Simulation summary

TeSe₅ (C2); strained cells' stresses (r2SCAN+rVV10); AMSET input longitudinal modulus: 38 GPa
MgAl2Te4 (I-4); strained cells' stresses (r2SCAN+rVV10); AMSET input longitudinal modulus: 55 GPa
CuAlSeS (I2₁2₁2₁), temperature: 600, carriers: holes, doping: 19; DFT-r2SCAN; AMSET input longitudinal modulus: 127 GPa
LaBi3Te6 (P21/m); strained cells' stresses (r2SCAN+rVV10); AMSET input longitudinal modulus: 51 GPa
Na₂SO₃ (P-3); strained cells' stresses (r2SCAN); AMSET input longitudinal modulus: 78 GPa
CdInAlTe₄ (I-4), temperature: 900, carriers: electrons, doping: 19; strained cells' stresses (r2SCAN+rVV10); AMSET input longitudinal modulus: 54 GPa
RuAsTe (P21/c); strained cells' stresses (r2SCAN+rVV10); AMSET input longitudinal modulus: 263 GPa
Cu₂ZrSe₃ (C2/m), temperature: 600, carriers: electrons, doping: 19; strained cells' stresses (r2SCAN+rVV10); AMSET input longitudinal modulus: 91 GPa
InGa₃O₆ (R3), temperature: 900, bands: hse06, carriers: electrons, doping: 19; strained cells' stresses (r2SCAN); AMSET input longitudinal modulus: 331 GPa
BiSb₃Te₆ (R3m), temperature: 600, bands: hse06, carriers: electrons, doping: 19; strained cells' stresses (r2SCAN+rVV10); AMSET input longitudinal modulus: 57 GPa
Ba₅OS₄ (I4); strained cells' stresses (r2SCAN); AMSET input longitudinal modulus: 76 GPa
RbMoSbO₆ (Ima2); strained cells' stresses (r2SCAN); AMSET input longitudinal modulus: 165 GPa